According to HSE06, an N vacancy near the interface of pseudomorphic Al0.5Ga0.5N on GaN(0001) (6.1 Å into the Al0.5Ga0.5N from interface 1, the Ga face, (0001), of GaN against Al0.5Ga0.5N, at a site bonded to 2 Al + 2 Ga) (remark: one site in one model; a metastable level; this method missed its lab check) has a +2/+1 trap level above the Al0.5Ga0.5N valence band edge of 0.74 eV and an energy from the +2/+1 defect transition level up to the Al0.5Ga0.5N CBM of 3.41 eV.